Computed values

crystal, symmetry, theory, shear modulus [GPa], Young's modulus [GPa]
Ti2Ta18Hg3Cd, P4mm, r²SCAN, 58, 154
Gd₃O₄, #164, r²SCAN, 38, 104
Ti₄Zn₂N₃, #164, r²SCAN, 96, 243
Ti2Cu2GeSi, Pmn21, r²SCAN, 74, 192
Zr₂Hf₅CsN₈, #166, r²SCAN, 109, 276
SrRb₂B₃CN₂, #1, r²SCAN+rVV10, 23, 57
InCdAsS, #160, r²SCAN+rVV10, 23, 61
calcium metatantalate (CaTa₂O₆), #38, r²SCAN, 87.3, 229
DyPaO4, R-3m, r²SCAN, 97, 251
Al₂BiTe₄, #118, r²SCAN+rVV10, 10, 25
monoclinic cobalt diantimonide, #14, r²SCAN, 69, 171
Hf₃Sc₄S₁₂, #12, r²SCAN+D4, 25, 62
GaSr₃N₃, #14, r²SCAN+rVV10, 40, 103
CeIn₇B₈O₂₄, #148, r²SCAN, 68, 179
magnesium indium telluride (MgIn₂Te₄), #31, r²SCAN+rVV10, 14, 36
AlGa₄BeIr₆, #99, r²SCAN, 111, 292